First-principles data

bare 4H-SiC(11-20), etch step SF6(g) → 4 F (each on 1 Si) + SF2 (on 1 C) (SF6 breaking its S-F bond), 1.07 nm² cell by RPBE//r2SCAN+rVV10 (remark: not checked against measurements) -> adsorption energy of the reactant in the initial state, negative when bound 0.20 eV